Calculated properties

wurtzite BeO (#186) was studied in r2SCAN+rVV10 (remark: the highest of several in any direction), where its zone-centre longitudinal optic mode frequency equals 1117 cm-1. When it is measured, the zone-centre LO phonon is 1085 cm⁻¹ (wurtzite, single crystal, A1).